Task: estimate the r2SCAN result for Sc₂SrO₄ (Fd3̄m).
Answer: phonon contribution to the Helmholtz free energy (T = 50 K) 61 meV/atom, phonon contribution to the Helmholtz free energy (T = 100 K) 60 meV/atom, phonon contribution to the Helmholtz free energy (T = 200 K) 51 meV/atom, phonon contribution to the Helmholtz free energy (T = 298 K) 35 meV/atom, phonon contribution to the Helmholtz free energy (T = 600 K) -53 meV/atom and phonon contribution to the Helmholtz free energy (T = 1000 K) -225 meV/atom

Q: What does r2SCAN+U give for FeLa₂LiO₆ (R3̄)?
A: The phonon contribution to the Helmholtz free energy (T = 50 K) is 62 meV/atom, the phonon contribution to the Helmholtz free energy (T = 100 K) is 60 meV/atom, the phonon contribution to the Helmholtz free energy (T = 200 K) is 50 meV/atom, the phonon contribution to the Helmholtz free energy (T = 298 K) is 33 meV/atom, the phonon contribution to the Helmholtz free energy (T = 600 K) is -58 meV/atom and the phonon contribution to the Helmholtz free energy (T = 1000 K) is -234 meV/atom.